Calculated properties

[r2SCAN+rVV10] amorphous HfO₂ with 6.7 F/nm², top Hf atom (originally bonded to 5 F and 1 O) carrying 3 Cl (the surface has 3 F fewer), 1.19 nm² supercell (remark: a state may be metastable; one patch of a glass that a learned potential made; the surface is metastable, as it has a lower form): atoms-in-molecules (AIM) Bader charge of Hf = 2.69 e, total Bader charge of the ligands = -2.00 e, displacement of the Hf atom away from the surface = 0.20 angstrom, shortest hafnium–surface bond length = 2.00 angstrom, remaining surface coordination of the Hf atom, ligands excluded = 4